DFT results

* IrV [P4/mmm], on the lattice of VNi: PET-OMat-S (machine-learned potential) (remark: without LO-TO splitting) highest optical phonon frequency at Γ 344 1/cm
* As2Se3 (arsenic triselenide) [P-3m1], at 2 GPa: rev-vdW-DF2 (remark: without LO-TO splitting) highest optical phonon frequency at Γ 255 1/cm
* MoTa [Imma]: DFT (r2SCAN) (remark: without LO-TO splitting) highest optical phonon frequency at Γ 254 1/cm
* NiV2 [Fmmm], +1% biaxial strain in the (010) plane: MEAM (force field) (remark: doubtful: it relaxed to a cell whose proportions differ from the given one's by over 8%; without LO-TO splitting) highest optical phonon frequency at Γ 324 1/cm
* Cu3In3NbTa [P4mm]: DFT (PBEsol) (remark: without LO-TO splitting) highest optical phonon frequency at Γ 227 1/cm
* Ag2MgSe4Sn [P-42m], +3% uniaxial strain along [001]: PET-MAD-S 1.6 (machine-learned potential) (remark: without LO-TO splitting) highest optical phonon frequency at Γ 297 1/cm
* Au2AsPO8 [C2]: DFT (PBEsol) (remark: without LO-TO splitting) highest optical phonon frequency at Γ 1011 1/cm
* AuCsTe [Cmcm]: MACE-MPA-0 (machine-learned potential) (remark: without LO-TO splitting) highest optical phonon frequency at Γ 200 1/cm